Computed values

Compound & Case & Functional & Remark & Result \\
\hline
wurtzite CdS (P63mc) with Al on 6.25% of the Cd sites (1.2×10²¹ cm⁻³) & periodic array of neutral dopants, at the undoped r2SCAN+rVV10 lattice, no spin-orbit coupling & HSE06 on r2SCAN geometries & this method missed its lab check & rigid-band blue shift of the absorption edge of the undoped host at the same electron density 1.634 eV; optical effective mass for the same electron doping modeled by a rigid Fermi-level shift in the undoped host 0.481 mₑ; unscreened intraband plasma energy ħω_p of the dopant-free host with the Fermi level rigidly shifted to the same electron density 1.89 eV \\
carbon-doped P6₃mc InN with 1.39% substitution on the indium sublattice (4.5×10²⁰ dopant atoms/cm³) & periodic neutral doping, host r2SCAN lattice, single mirror plane at the site, without spin-orbit coupling & r2SCAN meta-GGA & the same calculation in HSE06 missed its lab check & blue shift of the absorption edge of the undoped host at the same electron concentration in jellium 1.351 eV; optical effective mass m*_opt of the dopant-free host with as many extra electrons and a uniform neutralizing background 0.334 mₑ; intraband plasma frequency of the pure host at equal electron doping with a homogeneous neutralizing background 1.36 eV \\
InSb:Be (F-43m, N_Be = 2.3×10²⁰ cm⁻³, 1.56% of In sites) & periodically repeated neutral impurity, at the pure host's r2SCAN+rVV10 lattice constants, SOC not included & TASK on r2SCAN geometries & the same calculation in HSE06 missed its lab check & upward shift of the absorption onset energy 0.283 eV; hole Drude effective mass 0.357 mₑ; Drude plasma frequency 0.932 eV \\
InGaZnO4 (R3m) with Re on 11.1% of the Zn sites (1.4×10²¹ cm⁻³) & crystal with Ga and Zn in separate layers, periodic array of neutral dopants, at the undoped r2SCAN lattice, site symmetry 1, no spin-orbit coupling & HSE06 on r2SCAN geometries & this method missed its lab check; another form is close in energy, and other methods may prefer it & rigid-band blue shift of the absorption edge of the undoped host at the same electron density 1.341 eV; optical effective mass for the same electron doping modeled by a rigid Fermi-level shift in the undoped host 0.455 mₑ; unscreened intraband plasma energy ħω_p of the dopant-free host with the Fermi level rigidly shifted to the same electron density 2.03 eV \\
GaAs:Mn (F-43m, N_Mn = 6.9×10²⁰ cm⁻³, 3.12% of Ga sites) & ordered doping, neutral -43m-symmetry centers, lattice parameters constrained to undoped r2SCAN values, excluding spin-orbit coupling & LAK on r2SCAN geometries & the same calculation in HSE06 missed its lab check; the Fermi level is uncertain & upward shift of the absorption onset energy 0.125 eV \\